PBEsol on HSE06 geometries gives the Sn(Ga)-N(O) associate in IGZO (P2/m) (Ga and Zn ordered in rows, charge +1, spin 1/2, on the O site with 2 Ga and 2 Zn at a mean 2.03 Å, about C1 symmetry, nucleus: Zn with 4 O at 1.93 to 2.04 Å, 2.52 Å from the atom with the most spin) (remark: the sign means little, as η is near 1) a ⁶⁷Zn quadrupolar coupling constant C_Q of 8.95 MHz.

HSE06 hybrid DFT gives N on O's site next to a vacancy of Zn in wurtzite ZnO (P63mc) (charge 0, spin 1/2, about C1 symmetry, nucleus: Zn with 3 O at 1.96 to 1.99 Å and 1 N at 1.99 Å, 1.99 Å from the atom with the most spin) (remark: this charge is never the stable one; the sign means little, as η is near 1) a ⁶⁷Zn quadrupolar coupling constant C_Q of 17.3 MHz and a η_EFG of 0.96.

DD-PBE0 on HSE06 geometries predicts that the F(i)-Zn(Si) associate in diamond cubic silicon (Fd-3m) (charge 0, spin 1/2, about Cs symmetry, nucleus: Zn with 1 F at 2.07 Å and 3 Si at 2.32 to 2.51 Å, part of the defect, 2.51 Å from the atom with the most spin) has a ⁶⁷Zn quadrupolar coupling constant C_Q of -45.9 MHz and a net spin within the atom's Voronoi cell of 0.115 electrons.